Simulation summary

## 4L GaSe (AbbA BccB CaaC AccA stacking), sites lettered from the bottom, anions in capitals
r²SCAN+rVV10 results
remark: not checked against measurements
valence band edge Ev relative to the upper vacuum level (at fractional position 0.07 along the line from Γ to K): -5.507 eV
fraction of the VBM probability density in layer 1 from the bottom: 14 %
fraction of the VBM probability density in layer 2 from the bottom: 36 %
fraction of the VBM probability density in layer 3 from the bottom: 36 %
fraction of the VBM probability density in layer 4 from the bottom: 14 %
E_CBM at Γ w.r.t. the vacuum above the top surface: -3.794 eV

## a bilayer of GaSe-type Ga2SSe (S-Ga-Ga-Se from the bottom) on GaSe-type Ga2SSe (Se-Ga-Ga-S from the bottom) in AbbA CbbC stacking, sites lettered from the bottom, anions in capitals
optB86b-vdW results
remark: not checked against measurements
absolute VBM position (referenced to the vacuum above): -5.728 eV
conduction band edge with respect to the vacuum level above the slab: -4.012 eV

## AbC-AbC-stacked parallel MgI2 bilayer, sites lettered from the bottom, anions in capitals
optB86b-vdW results
remark: not checked against measurements
absolute VBM position (referenced to the vacuum above): -6.487 eV
conduction band edge with respect to the vacuum level above the slab: -2.878 eV

## 5-layer stack of InSe in AbbA BccB CaaC BccB AbbA stacking, sites lettered from the bottom, anions in capitals
rev-vdW-DF2 results
remark: not checked against measurements
absolute VBM position (referenced to the vacuum above): -5.581 eV
conduction band edge with respect to the vacuum level above the slab: -5.067 eV